Calculated properties

1. intermetallic Mg2Ir3Zn6 (space group #12): r²SCAN Fermi-level DOS projected onto Ir 5d orbitals (per eV per Ir atom) 0.61, Fermi-level DOS projected onto Zn 3d orbitals (per eV per Zn atom) 0.011
2. intermetallic NiRhPt (space group #107): r²SCAN Fermi-level DOS projected onto Ni 3d orbitals (per eV per Ni atom) 1.19, Fermi-level DOS projected onto Rh 4d orbitals (per eV per Rh atom) 0.92, Fermi-level DOS projected onto Pt 5d orbitals (per eV per Pt atom) 0.54
3. CaAu4As (space group F-43m): r²SCAN Fermi-level DOS projected onto Ca 3d orbitals (per eV per Ca atom) 0.19, Fermi-level DOS projected onto Au 5d orbitals (per eV per Au atom) 0.075, Fermi-level DOS projected onto As 4s orbitals (per eV per As atom) 0.053, Fermi-level DOS projected onto As 4p orbitals (per eV per As atom) 0.95
4. Ba2AlSi (barium aluminum silicide) (space group #11): r²SCAN Fermi-level DOS projected onto Ba 5d orbitals (per eV per Ba atom) 0.46, Fermi-level DOS projected onto Al 3p orbitals (per eV per Al atom) 0.40, Fermi-level DOS projected onto Si 3p orbitals (per eV per Si atom) 0.13
5. Ca3MgPd4 (space group P4/mmm): r²SCAN Fermi-level DOS projected onto Ca 3d orbitals (per eV per Ca atom) 0.31, Fermi-level DOS projected onto Pd 4d orbitals (per eV per Pd atom) 0.16
6. intermetallic Zn2Ga5 (space group #166): r²SCAN Fermi-level DOS projected onto Zn 3d orbitals (per eV per Zn atom) 0.010, Fermi-level DOS projected onto Ga 4s orbitals (per eV per Ga atom) 0.080, Fermi-level DOS projected onto Ga 4p orbitals (per eV per Ga atom) 0.33
7. YbFe2Ge2 (space group I4/mmm): r²SCAN Fermi-level DOS projected onto Yb 5d orbitals (per eV per Yb atom) 0.38, Fermi-level DOS projected onto Yb 4f orbitals (per eV per Yb atom) 1.71, Fermi-level DOS projected onto Fe 3d orbitals (per eV per Fe atom) 0.92, Fermi-level DOS projected onto Ge 4s orbitals (per eV per Ge atom) 0.019, Fermi-level DOS projected onto Ge 4p orbitals (per eV per Ge atom) 0.30
8. La2C (lanthanum carbide) (space group #64): r2SCAN+rVV10 Fermi-level DOS projected onto La 5d orbitals (per eV per La atom) 0.67, Fermi-level DOS projected onto La 4f orbitals (per eV per La atom) 0.056, Fermi-level DOS projected onto C 2p orbitals (per eV per C atom) 0.089